Calculated properties

| compound | symmetry | theory | remark | heat of formation [eV per atom] |
|---|---|---|---|---|
| AuScH₄ | Cmmm, No. 65 | SevenNet-0 (machine-learned potential) | doubtful: it includes the strain energy of another functional's geometry | -0.1 |
| K3Mn2Cl7 | I4/mmm | LDA | doubtful: it includes the strain energy of another functional's geometry | -1.5 |